noncrystalline SiO2 with a mixed termination of Me3SiO (2.1 per nm²) and OH (2.1 per nm²), etch step (*O)3Si(OH) + HCl(g) → (*O)2SiCl(OH) + *OH (HCl breaking the Si-O back bond), initial d(Si-O) = 1.61, 1.61, 1.62, 1.65 Å at the reacting Si, 1.65 Å bond broken, cell area 1.45 nm² | transition-state theory on HSE06-D3(BJ)//r²SCAN+rVV10 with a ωB97M-V cluster correction (remark: r2SCAN+rVV10 missed its lab check on barriers; one patch of a glass that a learned potential made; one site of one small amorphous model; the reference surface relaxed to a lower form) | log10 of the rate of crossing the barrier in s⁻¹ (from the gas at 1 Torr, per free site, 25 °C): -29.5 | log10 of the rate of crossing the barrier in s⁻¹ (from the gas at 1 Torr, per free site, 250 °C): -15.9 | log10 of the rate of crossing the barrier in s⁻¹ (from the gas at 1 Torr, per free site, 600 °C): -8.6 | log10 of the rate constant of crossing the barrier in s⁻¹ (from the adsorbed state, 25 °C): -24.2 | log10 of the rate constant of crossing the barrier in s⁻¹ (from the adsorbed state, 250 °C): -8.7 | log10 of the rate constant of crossing the barrier in s⁻¹ (from the adsorbed state, 600 °C): -0.5
H-free a-SiO_xC_y with 9 at.% C (cell composition Si42C10O64), reaction Si-O + H2O → Si-OH + H-O of one molecule with one Si-O bond, for one 1.67 Å Si–O bond chosen for its low-energy transition state, attacked Si coordinated by 4 O, leaving O by 2 Si, Si–O–Si angle 133° | r²SCAN+rVV10 (remark: barely checked against measurements; the glass is a bond-switching model; probably about 0.2 eV too low, to judge by coupled cluster on molecules) | transition-state energy (relative to the free gas and the empty glass): -0.16 eV